{"formula": "tetragonal iron cobalt silicide (Fe₆CoSi)", "sg": "P4/mmm, No. 123", "case": "+1% (110) biaxial strain", "xc": "SevenNet-0 (machine-learned potential)", "average volume per atom [Å3/atom]": 11.3}
{"formula": "C4H10N2O2", "sg": "Pnma", "case": "+1.6% biaxial strain in the (100) plane", "xc": "HSE06+D3", "conduction-band effective mass [m0]": 2.21}
{"formula": "trigonal Pb₂Ge₃C", "sg": "P3m1, No. 156", "xc": "MACE-MPA-0 (machine-learned potential)", "C44 [GPa]": 5.99, "Poisson's ratio (Hill)": 0.362, "aggregate compressional wave velocity V_P [km s⁻¹]": 2.807, "isotropic aggregate V_S [km s⁻¹]": 1.304, "elastic Debye temperature θ_D [K]": 150.0}
{"formula": "hexagonal Co-Sn compound Co₂Sn₃", "sg": "P6₃/mmc, No. 194", "xc": "PET-OMat-S (machine-learned potential)", "shear modulus (VRH average) [GPa]": 38.32, "isotropic Young's modulus in the Voigt–Reuss–Hill (VRH) scheme [GPa]": 101.5, "C11 [GPa]": 132.2, "C12 [GPa]": 74.00, "C13 [GPa]": 80.62, "C33 [GPa]": 130.2}
{"formula": "Cu2CdSiSe2Te2", "sg": "C2", "xc": "HSE06", "lowest photon energy hν with α ≥ 10 μm⁻¹ [eV]": 2.339, "reflectivity at 589 nm [%]": 29.47, "index of refraction n for 589 nm light": 3.348, "imaginary part of the refractive index at 589 nm": 0.287, "index of refraction n for 193 nm light": 2.158, "imaginary part of the refractive index at 193 nm": 1.840}
{"formula": "orthorhombic V-Mo compound V₁₁Mo", "sg": "Immm, No. 71", "case": "uniaxial [010] strain of +1.5%", "xc": "PBEsol", "average volume per atom [Å3/atom]": 13.2}
{"formula": "TlCuF3", "sg": "Pm-3m", "xc": "MACE-MPA-0 (machine-learned potential)", "aggregate compressional wave velocity V_P [km s⁻¹]": 3.600, "isotropic aggregate V_S [km s⁻¹]": 1.726, "elastic Debye temperature θ_D [K]": 237.3}
{"formula": "orthorhombic La-Ir-In compound LaIrIn₂", "sg": "Cmcm, No. 63", "xc": "r²SCAN", "density [g/cm³]": 9.515, "average nearest-neighbor distance [Å]": 2.824, "a-axis length [Å]": 4.077, "unit-cell parameter b [Å]": 20.93, "unit-cell parameter c [Å]": 4.588, "mean distance between the In site and its first-shell neighbors [Å]": 2.778}
{"formula": "monoclinic Ni-Co-Pt-Al compound Ni₂Co₂PtAl₅", "sg": "C2/m, No. 12", "xc": "PET-OMat-S (machine-learned potential)", "average volume per atom [Å3/atom]": 12.5}
{"formula": "NaHgF3", "sg": "R3c", "xc": "vdW-DF3-opt2", "computed E_g^dir [eV]": 1.578}
{"formula": "CsNaTlPO4", "sg": "I-4", "xc": "HSE06", "formation energy from the elements [eV/atom]": -1.99}
{"formula": "CaPO3", "sg": "R-3", "xc": "r²SCAN", "computed E_g^dir [eV]": 2.809}
{"formula": "orthorhombic V-Pt-Ga compound VPtGa", "sg": "Cmcm, No. 63", "case": "uniaxial [010] strain of -3%", "xc": "HSE12s", "density of electronic states g(E) within roughly 0.4 eV on either side of the Fermi level [states/eV per atom]": 0.266, "maximum site-projected spin moment [μ_B]": 2.243}
{"formula": "orthorhombic cadmium zirconate", "sg": "Pnma, No. 62", "xc": "SOGGA", "remark": "doubtful", "hole effective mass m_h* harmonically averaged over directions [m0]": 4.148}
{"formula": "tetragonal Ir-Cu-Al compound Ir₃CuAl₄", "sg": "I4/mmm, No. 139", "case": "I4/mmm ordering, 42% unlike pairs", "xc": "r²SCAN", "density [g/cm³]": 11.64, "average nearest-neighbor distance [Å]": 2.576, "a-axis length [Å]": 4.215, "unit-cell parameter c [Å]": 24.02}
{"formula": "trigonal magnesium cadmium zinc oxide (MgCdZn₄O₆)", "sg": "P3, No. 143", "case": "+3% (0001) biaxial strain", "xc": "HSE06", "average volume per atom [Å3/atom]": 13.0}